Calculated properties

| Formula | System | Theory | Remark | Result |
|---|---|---|---|---|
| aqueous oxidation of the Ge-Ge bond of Ge(OGeH3)(GeH3)2-GeH3 (a cluster model of germanium under its native oxide) by HO2⁻ | 1 M etchant, +3 explicit H2O, multi-step oxidation | r²SCAN-D4/SMD//B3LYP-D4 | this method missed its lab check; ωB97M-V's barriers for Ge and SiGe are far above those from measured etch rates | Gibbs energy barrier at 25 °C (largest rise from the reactants or any minimum reached first) 33.1 kJ/mol; log10 of the Eyring rate per bond in s⁻¹ (25 °C, 1 mol/L of etchant) 7.0 |
| rupture of the Si–N linkage of SiF$_3$–NHSiF$_3$ (a molecular model of silicon nitride) on reaction with the F⁻ ion in water | extra explicit waters: 3, etchant: 1 M, mechanism: associative | LC-ωPBE-D3(BJ)/SMD//B3LYP-D4 | this method missed its lab check; ωB97M-V's Si-N barriers are far below those from measured etch rates | Gibbs energy barrier at 25 °C (largest rise from the reactants or any minimum reached first) 52.6 kJ/mol; log10 of the Eyring rate per bond in s⁻¹ (25 °C, 1 mol/L of etchant) 3.6 |
| aqueous oxidation of the Si-Si bond of SiH(OH)-SiH2 in the ring SiH(OH)(SiH2)3 (a cluster model of amorphous silicon) by H2O2 | 1 M etchant plus 3 more explicit water molecules, one-step oxidation channel, not the lowest channel identified | PBE0-D3(BJ)/SMD//B3LYP-D4 | this method missed its lab check | Gibbs energy barrier at 25 °C (largest rise from the reactants or any minimum reached first) 67.3 kJ/mol |
| the aqueous cleavage of the Si-C bond of SiF3-C6H5 (a cluster model of a low-k film, as made or after a plasma) by water | 3 further explicit waters, in pure water, an alternative to the lowest path found, associative path | PBE0-D3(BJ)/SMD//B3LYP-D4 | this method missed its lab check | Gibbs energy barrier at 25 °C (largest rise from the reactants or any minimum reached first) 116.3 kJ/mol |
| rupture of the Zr–O linkage of Zr(OSiH$_3$)$_2$(OH)–OSiH$_3$ (a molecular model of zirconium silicate) on reaction with HCl in water | 3 extra explicit H2O, [etchant] = 1 M (pre-associated), not the lowest path found, metal first coordinates the incoming group | r²SCAN-D4/SMD//B3LYP-D4 | this method missed its lab check; the metal has fewer neighbors than in many solids, so may react far more easily than its film; the metal may hold too few waters; ωB97M-V's barriers on metals are below measured ones; forms with a further bridge, which can be much lower, were left out | Gibbs energy barrier at 25 °C (largest rise from the reactants or any minimum reached first) 94.9 kJ/mol |
| the aqueous oxidation of the Si-Si bond of Si(SiH3)(OH)2-SiH3 (a cluster model of silicon) by Br2 | 3 further explicit waters, etchant at 1 mol/L, one-step oxidation | PBE0-D3(BJ)/SMD//B3LYP-D4 | this method missed its lab check | Gibbs energy barrier at 25 °C (largest rise from the reactants or any minimum reached first) 44.6 kJ/mol; log10 of the Eyring rate per bond in s⁻¹ (25 °C, 1 mol/L of etchant) 5.0 |
| Si-Si oxidation in the SiF$_3$-SiH$_2$SiH$_3$ silicon cluster model by H$_2$O$_2$(aq) | 1 M etchant, +3 explicit H2O, multi-step oxidation | DLPNO-CCSD(T)/CBS//B3LYP-D4 plus ωB97M-V/SMD solvation | this method missed its lab check | Gibbs energy barrier at 25 °C (largest rise from the reactants or any minimum reached first) 61.0 kJ/mol; log10 of the Eyring rate per bond in s⁻¹ (25 °C, 1 mol/L of etchant) 2.1 |
| aqueous oxidation of the Ge-Ge bond of Ge(OGeH3)(GeH3)2-GeH3 (a cluster model of germanium under its native oxide) by peracetic acid | 1 M etchant, +3 explicit H2O, multi-step oxidation | ωB97M-V/C-PCM//B3LYP-D4 | this method missed its lab check; probably too high, as this functional overestimates saddles with a long O-O bond; ωB97M-V's barriers for Ge and SiGe are far above those from measured etch rates | Gibbs energy barrier at 25 °C (largest rise from the reactants or any minimum reached first) 117.6 kJ/mol; log10 of the Eyring rate per bond in s⁻¹ (25 °C, 1 mol/L of etchant) -7.8 |
| the aqueous cleavage of the Si-O bond of Si(OSiH3)(CH3)2-OSiH3 (a cluster model of a low-k organosilicate) by HF with H3PO4 | 3 further explicit waters, etchant at 1 mol/L, its parts already together, an alternative to the lowest path found, direct path with no adduct | LC-ωPBE-D3(BJ)/SMD//B3LYP-D4 | this method missed its lab check | Gibbs energy barrier at 25 °C (largest rise from the reactants or any minimum reached first) 86.9 kJ/mol |
| cleavage of the Ge–Ge bond in the Ge cluster model Ge(OH)F$_2$-GeH$_3$ by aqueous OH⁻ | extra explicit waters: 3, etchant: 1 M, mechanism: associative | LC-ωPBE-D3(BJ)/SMD//B3LYP-D4 | this method missed its lab check; ωB97M-V's barriers for Ge and SiGe are far above those from measured etch rates | Gibbs energy barrier at 25 °C (largest rise from the reactants or any minimum reached first) 139.0 kJ/mol; log10 of the Eyring rate per bond in s⁻¹ (25 °C, 1 mol/L of etchant) -11.6 |
| HCl-mediated Zn–Se bond scission in the ZnSe model cluster Zn(OH)(H$_2$O)$_2$-SeH in water | reactants plus 3 explicit H2O, preformed etchant complex conc. 1 M, incoming group attaches to the metal first | ωB97M-V/C-PCM//B3LYP-D4 | this method missed its lab check; the metal has fewer neighbors than in many solids, so may react far more easily than its film; the metal may hold too few waters; ωB97M-V's barriers on metals are below measured ones | Gibbs energy barrier at 25 °C (largest rise from the reactants or any minimum reached first) 59.2 kJ/mol; log10 of the Eyring rate per bond in s⁻¹ (25 °C, 1 mol/L of preassociated etchant) 2.4 |
| Si–C bond breaking by OH⁻ ions in aqueous solution for SiF$_3$–CH$_2$Cl, a cluster model of an unexposed or plasma-treated low-k dielectric film | extra explicit waters: 3, etchant: 1 M, mechanism: associative | ωB97M-V/C-PCM//B3LYP-D4 | this method missed its lab check | Gibbs energy barrier at 25 °C (largest rise from the reactants or any minimum reached first) 119.6 kJ/mol; log10 of the Eyring rate per bond in s⁻¹ (25 °C, 1 mol/L of etchant) -8.2 |
| aqueous cleavage of the Hf-O bond of Hf(OH)$_3$-OAl(OH)$_2$(H$_2$O) (a cluster model of doped or mixed HfO$_2$) by HCl | 1 M pre-complexed etchant, +3 explicit H2O, direct reaction, no adduct formed | ωB97M-V/SMD//B3LYP-D4 | this method missed its lab check; the metal has fewer neighbors than in many solids, so may react far more easily than its film; the metal may hold too few waters; ωB97M-V's barriers on metals are below measured ones; forms with a further bridge, which can be much lower, were left out | Gibbs energy barrier at 25 °C (largest rise from the reactants or any minimum reached first, even off the path) 51.6 kJ/mol; log10 of the Eyring rate per bond in s⁻¹ (25 °C, 1 mol/L of preassociated etchant) 3.8 |
| aqueous NH$_3$-assisted hydrolysis of the Si-O bond of Si(OH)$_2$-O in the ring Si(OH)$_2$O(SiH$_2$O)$_4$ (a cluster model of SiO$_2$) | extra explicit waters: 3, etchant: 1 M, mechanism: associative | PBE0-D3(BJ)/SMD//B3LYP-D4 | this method missed its lab check | Gibbs energy barrier at 25 °C (largest rise from the reactants or any minimum reached first) 60.9 kJ/mol; log10 of the Eyring rate per bond in s⁻¹ (25 °C, 1 mol/L of etchant) 2.1 |
| H$_3$O⁺-assisted cleavage of the Si–N bond by H$_3$PO$_4$ in water for the Si(CH$_3$)$_2$(NH$_2$)-NHSiH$_3$ cluster model of SiCN | 1 M pre-complexed etchant, +3 explicit H2O, associative route | r²SCAN-D4/SMD//B3LYP-D4 | this method missed its lab check; the vibrations don't confirm a saddle; ωB97M-V's Si-N barriers are far below those from measured etch rates | Gibbs energy barrier at 25 °C (largest rise from the reactants or any minimum reached first) 25.0 kJ/mol; log10 of the Eyring rate per bond in s⁻¹ (25 °C, 1 mol/L of preassociated etchant) 8.4 |
| cleavage of the Sc–O bond by H$_2$O$_2$ (O–O bond retained) in water for the ScCl$_2$(H$_2$O)-OSc(OH)$_2$(H$_2$O) cluster model of Sc$_2$O$_3$ | 3 additional explicit water molecules, 1 M etchant, pathway in which the metal first binds the incoming group | LC-ωPBE-D3(BJ)/SMD//B3LYP-D4 | this method missed its lab check; the metal has fewer neighbors than in many solids, so may react far more easily than its film; the metal may hold too few waters; ωB97M-V's barriers on metals are below measured ones; forms with a further bridge, which can be much lower, were left out | Gibbs energy barrier at 25 °C (largest rise from the reactants or any minimum reached first) 49.8 kJ/mol; log10 of the Eyring rate per bond in s⁻¹ (25 °C, 1 mol/L of etchant) 4.1 |
| the aqueous cleavage of the In-As bond of In(OH)2(H2O)-AsH2 (a cluster model of InAs) by acid hydrolysis with H3O⁺ | no further explicit waters, etchant at 1 mol/L, hydrolysis | PBE0-D3(BJ)/SMD//B3LYP-D4 | this method missed its lab check; the metal has fewer neighbors than in many solids, so may react far more easily than its film; the metal may hold too few waters; with so few waters the barrier may be far off; ωB97M-V's barriers on metals are below measured ones | Gibbs energy barrier at 25 °C (largest rise from the reactants or any minimum reached first) 107.0 kJ/mol; log10 of the Eyring rate per bond in s⁻¹ (25 °C, 1 mol/L of etchant) -6.0 |
| hydrolysis of the Si–O bond in the SiO$_2$ cluster model Si(OH)F$_2$-OSiH$_3$ by H2O in aqueous solution | 1 M etchant, no further explicit water, associative path | PBE0-D3(BJ)/SMD//B3LYP-D4 | this method missed its lab check | Gibbs energy barrier at 25 °C (largest rise from the reactants or any minimum reached first) 117.9 kJ/mol; log10 of the Eyring rate per bond in s⁻¹ (25 °C, in pure water) -7.9 |
| the aqueous cleavage of the Ge-Si bond of GeH2(OH)-SiH3 (a cluster model of SiGe) by water (helped by NH3) | 3 further explicit waters, etchant at 1 mol/L, an alternative to the lowest path found, associative path | LC-ωPBE-D3(BJ)/SMD//B3LYP-D4 | this method missed its lab check; ωB97M-V's barriers for Ge and SiGe are far above those from measured etch rates | Gibbs energy barrier at 25 °C (largest rise from the reactants or any minimum reached first) 136.6 kJ/mol |
| H$_3$O⁺-assisted cleavage of the Al–N bond by HF in water for the AlF$_2$(H$_2$O)-NHAl(OH)$_2$(H$_2$O) cluster model of AlN | reactants plus 3 explicit H2O, preformed etchant complex conc. 1 M, incoming group attaches to the metal first | ωB97M-V/SMD//B3LYP-D4 | this method missed its lab check; the metal has fewer neighbors than in many solids, so may react far more easily than its film; the metal may hold too few waters; ωB97M-V's barriers on metals are below measured ones; forms with a further bridge, which can be much lower, were left out | Gibbs energy barrier at 25 °C (largest rise from the reactants or any minimum reached first) 48.9 kJ/mol; log10 of the Eyring rate per bond in s⁻¹ (25 °C, 1 mol/L of preassociated etchant) 4.2 |
| hydrolysis of the Si–Ge bond in the SiGe cluster model Si(GeH$_3$)(OH)$_2$-GeH$_3$ by H2O in aqueous solution | no-adduct direct mechanism, +1 explicit H2O, neat water | PBE0-D3(BJ)/SMD//B3LYP-D4 | this method missed its lab check; ωB97M-V's barriers for Ge and SiGe are far above those from measured etch rates | Gibbs energy barrier at 25 °C (largest rise from the reactants or any minimum reached first) 89.1 kJ/mol; log10 of the Eyring rate per bond in s⁻¹ (25 °C, in pure water) -2.8 |
| hydrolysis of the Si–O bond in the SiO$_2$ cluster model Si(OSiH$_3$)(OH)$_2$-OSiH$_3$ by H2O in aqueous solution | +2 explicit H2O, pure H2O, associative, not the lowest path found | PBE0-D3(BJ)/SMD//B3LYP-D4 | this method missed its lab check | Gibbs energy barrier at 25 °C (largest rise from the reactants or any minimum reached first) 88.5 kJ/mol |
| cleavage of the W–O bond by H$_2$O$_2$ (O–O bond retained) in water for the WO$_2$(OH)-OWO$_2$OH cluster model of WO$_3$ | 3 additional explicit water molecules, 1 M etchant, pathway in which the metal first binds the incoming group | LC-ωPBE-D3(BJ)/SMD//B3LYP-D4 | this method missed its lab check; the metal has fewer neighbors than in many solids, so may react far more easily than its film; the metal may hold too few waters; ωB97M-V's barriers on metals are below measured ones; forms with a further bridge, which can be much lower, were left out | Gibbs energy barrier at 25 °C (largest rise from the reactants or any minimum reached first) 55.3 kJ/mol; log10 of the Eyring rate per bond in s⁻¹ (25 °C, 1 mol/L of etchant) 3.1 |
| Si–Si scission by aqueous HF/H$_3$O⁺ in SiH(SiH$_3$)(OH)-SiH$_3$ (Si cluster model) | associative alternative to the most favorable pathway found, 1 M etchant as a preformed complex, 3 added explicit waters | PBE0-D3(BJ)/SMD//B3LYP-D4 | this method missed its lab check | Gibbs energy barrier at 25 °C (largest rise from the reactants or any minimum reached first) 115.7 kJ/mol |
| oxidative attack of peracetic acid on the Si–Sn bond of SiH$_3$–SnH$_3$ (a cluster mimicking SiGeSn) in aqueous medium | 1 M etchant plus 3 more explicit water molecules, one-step oxidation channel, not the lowest channel identified | PBE0-D3(BJ)/SMD//B3LYP-D4 | this method missed its lab check | Gibbs energy barrier at 25 °C (largest rise from the reactants or any minimum reached first) 93.7 kJ/mol |
| cleavage of the Ge–Ge bond in the Ge cluster model GeH$_2$(GeH$_3$)-GeH$_3$ by aqueous OH⁻ | 1 M etchant, no further explicit water, associative path | r²SCAN-D4/SMD//B3LYP-D4 | this method missed its lab check; with so few waters the barrier may be far off; ωB97M-V's barriers for Ge and SiGe are far above those from measured etch rates | Gibbs energy barrier at 25 °C (largest rise from the reactants or any minimum reached first) 57.2 kJ/mol; log10 of the Eyring rate per bond in s⁻¹ (25 °C, 1 mol/L of etchant) 2.8 |
| aqueous cleavage of the Si-Si bond of Si(NH2)3-SiH3 (a cluster model of silicon-rich nitride) by water | associative pathway in pure water, 3 extra explicit H2O | ωB97M-V/SMD//B3LYP-D4 | this method missed its lab check | Gibbs energy barrier at 25 °C (largest rise from the reactants or any minimum reached first) 73.0 kJ/mol; log10 of the Eyring rate per bond in s⁻¹ (25 °C, in pure water) 0.0 |
| the aqueous cleavage of the Si-O bond of Si(OH)3-OSi(OH)3 (a cluster model of SiO2) by HF | 1 further explicit water, etchant at 1 mol/L, associative path | DLPNO-CCSD(T)/CBS//B3LYP-D4 plus ωB97M-V/SMD solvation | this method missed its lab check | Gibbs energy barrier at 25 °C (largest rise from the reactants or any minimum reached first) 77.7 kJ/mol; log10 of the Eyring rate per bond in s⁻¹ (25 °C, 1 mol/L of etchant) -0.8 |
| HF cleavage of the Si-O bond of Si(OH)$_3$-OSi(CH$_3$)$_3$, a cluster model of a silylated oxide or low-k film, in water | extra explicit waters: 3, etchant: 1 M, mechanism: associative | r²SCAN-D4/SMD//B3LYP-D4 | this method missed its lab check | Gibbs energy barrier at 25 °C (largest rise from the reactants or any minimum reached first) 53.6 kJ/mol; log10 of the Eyring rate per bond in s⁻¹ (25 °C, 1 mol/L of etchant) 3.4 |
| the aqueous cleavage of the Si-N bond of SiF3-N(SiH3)2 (a cluster model of silicon nitride) by HF2⁻ | 4 further explicit waters, etchant at 1 mol/L, an alternative to the lowest path found, associative path | ωB97M-V/SMD//B3LYP-D4 | this method missed its lab check; ωB97M-V's Si-N barriers are far below those from measured etch rates | Gibbs energy barrier at 25 °C (largest rise from the reactants or any minimum reached first) 34.4 kJ/mol |
| ClO⁻ oxidation of the Si–H bond in Si(OSiH$_3$)$_2$(SiH$_3$)-H in water (cluster model of native oxide on Si) | 1 M etchant, +3 explicit H2O, multi-step oxidation | PBE0-D3(BJ)/SMD//B3LYP-D4 | this method missed its lab check; only the oxidant's O transfer was searched, and its Cl transfer may be much faster | Gibbs energy barrier at 25 °C (largest rise from the reactants or any minimum reached first) 57.0 kJ/mol; log10 of the Eyring rate per bond in s⁻¹ (25 °C, 1 mol/L of etchant) 2.8 |
| Si-Si oxidation in the Si(SiH$_3$)$_2$(OH)-SiH$_3$ silicon cluster model by H$_2$O$_2$(aq) | 1 M etchant, +4 explicit H2O, multi-step oxidation | LC-ωPBE-D3(BJ)/SMD//B3LYP-D4 | this method missed its lab check | Gibbs energy barrier at 25 °C (largest rise from the reactants or any minimum reached first) 106.0 kJ/mol; log10 of the Eyring rate per bond in s⁻¹ (25 °C, 1 mol/L of etchant) -5.8 |